First-principles data

Formula  Symmetry  System  Functional  Remark  Result
bixbyite In2O3  Ia-3  N_i, charge +2, spin 1/2, about C1 symmetry, nucleus: In with 6 O at 2.09 to 2.27 Å, 2.6 Å from the atom with the most spin  r2SCAN on HSE06 geometries  -  ¹¹⁵In nuclear quadrupole coupling constant 278 MHz; N↑ − N↓ in the atom's Voronoi cell 0.004 electrons
InGaZnO4  P2/m  vacancy of O next to a vacancy of O, Ga and Zn ordered in rows, charge +1, spin 1/2, on the O site with 3 In and 1 Zn at a mean 2.12 Å and the O site with 3 In and 1 Zn at a mean 2.12 Å, about C2h symmetry, nucleus: In with 5 O at 2.12 to 2.20 Å, with the most spin, mean of 2 alike  HSE06 hybrid DFT  this charge is never the stable one  ¹¹⁵In nuclear quadrupole coupling constant 153 MHz; EFG asymmetry (Vxx − Vyy)/Vzz 0.20; N↑ − N↓ in the atom's Voronoi cell 0.137 electrons; net s-electron spin within the atom's projector augmented-wave sphere 0.040 electrons; integrated p spin density inside the atomic PAW sphere 0.025 electrons; d contribution to the site's PAW-sphere spin magnetisation 0.007 electrons
wurtzite GaN  -  In_Ga–Mn_Ga, charge +1, spin 3/2, about C1 symmetry, nucleus: In with 4 N at 2.09 to 2.16 Å, part of the defect, 3.21 Å from the atom with the most spin  DD-PBE0 on HSE06 geometries  -  ¹¹⁵In nuclear quadrupole coupling constant 118 MHz; N↑ − N↓ in the atom's Voronoi cell 0.006 electrons